Simulation summary

bare (100)-oriented MgO surface, recoil ejection of Mg from the surface, θ = 50° from the outward normal, φ random over open azimuths, Mg with 5 Mg-O surface bonds sitting 0.04 Å beneath the highest atom, ER = 18.21 eV, 1.41 nm² cell, T = 0 K, one trajectory
functional: r2SCAN molecular dynamics
backward pull on the Mg atom 6.9 fs into the trajectory: 0.59 eV/Å
backward pull on the Mg atom 13.82 fs into the trajectory: -0.10 eV/Å
backward pull on the Mg atom 20.59 fs into the trajectory: 2.55 eV/Å
backward pull on the Mg atom 28.21 fs into the trajectory: 3.44 eV/Å
backward pull on the Mg atom 36.98 fs into the trajectory: 2.63 eV/Å
backward pull on the Mg atom 47.12 fs into the trajectory: 2.34 eV/Å